Simulation summary

Ruddlesden-Popper phase Ca4Hf3O10, (001) epitaxial film at a biaxial misfit strain of 0%, P21/c phase by r²SCAN+rVV10 (remark: not checked against measurements; the Ruddlesden-Popper cell can't hold tilts that may lower it) -> normalized projection of the VBM onto O atoms 0.93, normalized projection of the VBM onto Hf atoms 0.05, fractional contribution of hafnium to the conduction band edge 0.76, fractional contribution of calcium to the conduction band edge 0.16, fractional contribution of oxygen to the conduction band edge 0.08
the reactant complex of the gas-phase protolysis TiI4 + CH3CH2OH → Ti(CH3CH2O)I3 + HI, singlet by ωB97M-V//ωB97X-D3(BJ) (remark: not checked against measurements) -> relative enthalpy ΔH at 298 K (isolated reactants taken as zero) -49.3 kJ/mol
α-Al2O3, osmium-on-aluminum substitution, charge +2, spin 3/2, about C3 symmetry, nucleus: Al with 6 O at 1.80 to 2.07 Å, 2.9 Å from the atom with the most spin, mean of 3 alike by PBEsol on HSE06 geometries -> ²⁷Al C_Q -3.47 MHz, atomic spin population (Voronoi partitioning) 0.006 electrons
formation of HCO* and OH* from HCOOH* on rhodium (211) precovered with CH2CHCH2 at an areal density of 2.8 × 10¹⁴ cm⁻², supercell area of 1.07 nm² by rev-vdW-DF2 (remark: this method missed its lab check on clean surfaces' barriers; the layer rearranges into a higher form than its reference, and a lower one may exist) -> E_a from the adsorbed reactant 0.53 eV, E_TS(covered) − E_TS(clean), both relative to the gas phase 0.29 eV
pristine Co(0001), surface Co atom (bonded to 9 Co, and to I of the adsorbate; 0.1 Å above the adsorbate-free surface's top heavy atom; one of 4 alike) beside intact adsorbed SiH2I2, at a coverage of 1.19/nm² by RPBE ΔSCF on r²SCAN+rVV10 geometries (remark: its lab check passed, but had no case like this; its calibration, in a metal, may not carry over; at best metastable, as a reacted form is lower; about the mean of a spin-split line) -> BE(Co 2p3/2) relative to the Fermi edge with single-line experimental calibration 778.11 eV
otherwise clean GaP(001) with the 2×4 mixed-dimer reconstruction, reaction H2(g) + Cl* → H* + HCl(g) (exchange with a surface group; the molecule's H atom bonds to the surface group's Cl atom, and the rest of the molecule stays on the surface) at a surface Ga atom, H* on a neighboring P, 2.36 nm² periodic cell by HSE06-D3(BJ)//r²SCAN+rVV10 (remark: not checked against measurements) -> adsorption energy E_ads of the reactant (negative = exothermic) -0.07 eV, reaction energy from separated reactants to separated products 1.09 eV, ΔE (separated reactants → adsorbed products, before desorption) 0.76 eV, energy cost of releasing the product molecule from the surface into the gas phase 0.33 eV
AuAl2 (space group Fm-3m), palladium-on-gold substitution by r2SCAN -> Bader charge on Pd -3.83 e, local magnetic moment on Pd 0 Bohr magnetons, defect relaxation volume -2.5 Å^3, minimum Pd-Al distance 2.55 angstrom
amorphous HfO2/amorphous Al2O3 heterostructure, O atom (bonded to 1 H at 0.96 Å and 2 Al at 1.89 to 1.99 Å; bonded to the added H; 2.6 Å into the amorphous Al2O3 from the interface) at interstitial H (charge +1; 1.9 Å into the amorphous Al2O3 from the interface) in a stack by HSE06 ΔSCF (remark: atoms' shifts narrowly missed their lab check; one small model of the interface) -> O 1s binding energy shift relative to the average inside the defect-free amorphous Al2O3 2.52 eV
fluorinated monoclinic HfO2(001), with 7.6 bridging F per nm², intact adsorbed H2S, coverage 0.95 per nm² by r²SCAN on r²SCAN+rVV10 geometries (remark: one of several forms of this termination; the surface is metastable, as it has a lower form) -> vacuum-level shift upon adsorption (vs. the adsorbate-free surface) -0.36 eV
one H2O molecule on free-standing monolayer h-BN with a four-atom hole (one N and its three neighbours) whose 6 rim atoms each carry one H, at the transition state for passing through by HSE06-D3(BJ) on r²SCAN+rVV10 geometries -> calculated E_g at Γ (74-atom periodic sheet) 5.48 eV
first transition state in the aqueous cleavage of the Si-H bond of SiH(GeH3)(OH)-H (a cluster model of SiGe) by OH⁻, 3 further explicit waters, etchant at 1 mol/L, associative path; at this point: Si-O forms by ωB97M-V/SMD//B3LYP-D4 -> WBI of the Si–H bond to the leaving group 0.87, IAO partial charge of the central Si 0.92 e, leaving-hydrogen IAO charge -0.21 e, bond order (Wiberg) of the nascent Si–O bond 0.10
the gas-phase dissociation Fe(dmbd) → Fe + dmbd, dmbd: 2,3-dimethylbutadiene by CCSD(T)//ωB97X-D3(BJ) (remark: not checked against measurements) -> ΔE_diss(0 K) 0.91 eV
MoP (space group P-6m2), suspended (11-20)-oriented film, 1.13 nm in thickness,, 7 layers of atoms, upper face decorated with ordered hydrogen adatoms (5.6 nm⁻²), J ∥ [0001], T = 300 K by RPBE on rescaled r²SCAN geometries (remark: not checked against measurements; functionals differ widely on its moments) -> ballistic conductance divided by width (G_b/W) 6.94 G₀/nm, area-specific ballistic conductance G_bal/A 0.472 ×10¹⁵ S/m², area-normalized ballistic conductance relative to bulk 0.640, (σ/τ)/(σ/τ)_bulk at equal constant τ 0.273, percentage of ballistic conductance carried by majority-spin electrons 58 %
amorphous In-Ga-Zn-O (In:Ga:Zn = 2:3:1), In atom (bonded to 4 O; to 5 O without the defect; 3.79 Å from the defect) at an O vacancy holding one H (charge +1; as H on metal; the missing O was bonded to 1 In, 1 Ga and 2 Zn; nearest metals Zn at 1.9 Å, Zn at 2.0 Å, Ga at 2.1 Å, In at 2.4 Å and In at 3.3 Å) by LAK on r²SCAN geometries (remark: such values missed their lab check, which had only other elements; a learned potential made the glass) -> ¹¹⁵In NMR quadrupolar coupling parameter C_Q 586 MHz
platinum diffusing through bulk iridium by RPBE (remark: the same calculation in r2SCAN missed its lab check) -> substitutional platinum energy relative to the most stable platinum state there 0.00 eV, ΔE(Pt_Ir–V_Ir) vs. the lowest-energy Pt configuration there 1.42 eV
amorphous Ga-Zn oxide (Ga:Zn = 1:2), Zn atom (with a share of the trapped electrons; neighbours O at 1.90, 1.99 and 2.29 Å; nearest metal Zn at 2.40 Å; 1.69 Å from the defect) at an O vacancy (charge 0; the missing O was bonded to 1 Ga and 3 Zn; nearest metals Zn at 1.7 Å, Zn at 1.8 Å, Zn at 1.9 Å, Ga at 3.0 Å and Zn at 3.2 Å) by r²SCAN ΔSCF (remark: not checked against measurements; a learned potential made the glass; includes a lasting rearrangement of the glass) -> E_B(Zn 2p) − ⟨E_B(Zn 2p, defect-free film)⟩ -0.06 eV